Computed values

Compound; Space group; System; measured; Theory; Calculated band-gap energy [eV]
Rb(H2SeO3)(HSeO3); P212121, #19; at the r2SCAN geometry; optical gap = 4.84 eV (single crystal, 293 K, optical absorption edge); G₀W₀@HSE06; 7.52